Computed values

R3m InGaZnO4 with 11.1% of the Ga atoms replaced by W (1.4×10²¹ cm⁻³), non-SOC calculation, crystal with distinct Ga and Zn layers, ordered array of charge-neutral dopants, local symmetry Cs, undoped lattice constants from r2SCAN; HSE06 on r²SCAN geometries (remark: not checked against measurements; another form is close in energy, and other methods may prefer it); EF − EC (rigid-band approximation, undoped host at the same electron concentration) 1.329 eV; g(EF) of the undoped host in the rigid-band model at equal electron concentration 2e+21 per eV per cm³